Calculated properties

Formula & Case & Method & Remark & Result \\
\hline
the reaction cyclo[CH2CH2CH2CH2CH2CH2]* → cyclo[CH2CH2CH2CH2CH2CH]* + H* on Rh(211) & - & harmonic transition-state theory on RPBE//rev-vdW-DF2 & - & log10 of the reverse rate coefficient in s⁻¹ per surface site at 300 °C, for unit coverages of the reacting species 7.8; log10 of the reactive uptake coefficient per gas-surface collision at T = 300 °C -9.5 \\
unsupported (110) nanosheet comprising 8 cationic layers of m-ZrO2 (P21/c) & uncapped, biaxial strain: +3% & HSE06 on r2SCAN+rVV10 geometries & not checked against measurements & surface energy (mean of both faces, relative to the equally strained crystal) 1.29 J m⁻²; energy relative to the unstrained bulk monoclinic (P21/c) phase 472.9 meV per cation; total energy of the uncleaved crystal at matching strain relative to that of undeformed monoclinic bulk (space group P21/c) 60.8 meV per cation; absolute electrostatic potential energy difference between the vacuum regions on either side of the slab 0.00 eV \\
gas-phase dissociative electron attachment e⁻ + GaMeI2 → GaMeI⁻ + I & - & PBE0-D3(BJ)//ωB97X-D3(BJ) & not checked against measurements & thermodynamic threshold energy at 0 K 1.10 eV \\
bare amorphous Al2O3 & surface Al atom (bonded to 3 O, and to Cl of the adsorbate; 0.1 Å below the adsorbate-free surface's top heavy atom) beside reacted HCl (split into Cl (on Al) and H (on O)), coverage 0.90 per nm² & r2SCAN on r2SCAN+rVV10 geometries & one small patch, and a learned potential made the glass; other products may be lower & ground-state q_Bader(Al) 2.46 e; Bader charge on core-ionised Al, counting the hole's positive charge 2.87 e \\
polar Pca2₁ phase of HfO2 with 6.25 cat.% Si & coherent with the (001) plane of the polar phase at -2% biaxial strain, in its own most stable orientation, one SQS supercell (Hf30Si2O64) & r2SCAN+rVV10 & - & Si effective coordination number 5.0; mean interatomic distance from Si to its bonded neighbors 1.777 Å; Hf effective coordination number 6.6; mean interatomic distance from Hf to its bonded neighbors 2.110 Å; O effective coordination number 3.1; mean interatomic distance from O to its bonded neighbors 2.070 Å \\
clean Ru(0001) & reaction RuCpEt(CO)2 → C9H9O2Ru* + H* (by C-H scission; RuCpEt(CO)2 = dicarbonyl(cyclopentadienyl)(ethyl)ruthenium), supercell area 1.01 nm², p_gas = 10 Pa & transition-state theory on optB88-vdW//r2SCAN+rVV10 & r2SCAN+rVV10 missed its lab check on sticking probabilities; a lower path may exist; with estimated vibrations & log10 of the site-normalized net reaction rate in s⁻¹ at 150 °C, with competing channels neglected 4.2; log10 of the site-normalized net reaction rate in s⁻¹ at 250 °C, with competing channels neglected 4.2; log10 of the site-normalized net reaction rate in s⁻¹ at 350 °C, with competing channels neglected 4.1; log10 of the site-normalized net reaction rate in s⁻¹ at 450 °C, with competing channels neglected 4.1 \\
gas-phase reaction BCl2(OEt) → BCl2(OH) + C2H4 & - & CCSD(T)//PBE0-D3(BJ) & not checked against measurements & enthalpy change of the reaction at 298 K 59.5 kJ mol⁻¹ \\
bare TiN(100) & (benzene)(1,3-cyclohexadiene)ruthenium adsorbed on a full inhibitor layer of acetic acid (bound by AcOH → C2H3O2* + ½ H2; 5.6 per nm²), less one molecule per cell,, 1.78 nm² cell & r2SCAN+rVV10 & not checked against measurements; its electronic state is in doubt & energy change on adsorption of the intact molecule (negative if bound) -1.13 eV \\
gaseous CrCl3 & name: chromium trichloride & binary-encounter-Bethe (BEB) theory on Hartree-Fock orbitals with an ωB97M-V threshold & not checked against measurements; its ionization threshold is unsure; Hartree-Fock's electronic state may differ from DFT's & total EI cross section (12 eV) 0.0868 Å²; total EI cross section (15 eV) 1.04 Å²; total EI cross section (20 eV) 3.97 Å²; total EI cross section (30 eV) 7.78 Å²; total EI cross section (50 eV) 11.0 Å²; total EI cross section (70 eV) 11.6 Å² \\
non-crystalline SiO2 with 4.1 surface OH groups per square nanometer & tricarbonyl(trimethylenemethane)ruthenium adsorbed on a full inhibitor layer of trimethoxy(propyl)silane (bound by Si(nPr)(OMe)3 + H* → SiC5H13O2* + CH4O; 2.8 per nm²), less one molecule per cell,, 1.45 nm² surface unit cell & transition-state theory on optB88-vdW//r2SCAN+rVV10 & not checked against measurements; one patch of a glass that a learned potential made; the slab has a lower form; with estimated vibrations & Arrhenius activation energy of molecular desorption at 250 °C 0.97 eV; log10 of the molecular desorption rate constant in s⁻¹ at 150 °C 6.0; log10 of the molecular desorption rate constant in s⁻¹ at 250 °C 8.2; log10 of the molecular desorption rate constant in s⁻¹ at 350 °C 9.7 \\
rock salt magnesia & selenium substitutional on oxygen & DD-RSH-CAM & - & spectral width of the emission at T = 300 K (e⁻ capture, initial q = +1) 0.72 eV \\
Mg-Si codoped zincblende AlN with 25% and 25% of the cations replaced, respectively & σ = 0, single SQS configuration, Al24Mg12Si12N48 & r2SCAN+rVV10 & - & volume per cation 21.08 Å3 \\